Formula  Space group  System  Theory  Remark  Result
YLaO2Te  I4mm, #107  As-on-Te substitution, on 1 of 5 sublattice sites  DFT (r2SCAN)  -  lattice parameter a 3.997 angstrom; lattice constant c 12.92 angstrom; average bond length at the dopant site (22 nearest neighbors) 3.771 angstrom; lattice volume change on a per-atom basis -0.782 %
GaAlS2Se  Cm  (010) surface, 9.3 Å film  DFT (PBEsol)  doubtful: the cells may differ in a second way, such as a distortion that only some of them made, so their differences needn't come from the stated change  VBM depth below vacuum 6.06 eV